At the DFT (LDA) level, the magnesium zirconium arsenide MgZr3As [Pm-3m] (remark: without LO-TO splitting) shows a top zone-centre optical mode of 401 cm^-1.

At the DFT-r2SCAN level, intermetallic Nb5Pt [Cmmm] (remark: without LO-TO splitting) shows a top zone-centre optical mode of 241 cm^-1.

At the DFT-PBEsol level, intermetallic LaTi2In3 [P4/mmm] (remark: without LO-TO splitting) shows a top zone-centre optical mode of 214 cm^-1.

At the r²SCAN+D3(BJ) level, the tin zinc oxide Sn3ZnO4 [Amm2] (biaxially strained by -2% in the (001) plane) (remark: without LO-TO splitting) shows a top zone-centre optical mode of 565 cm^-1.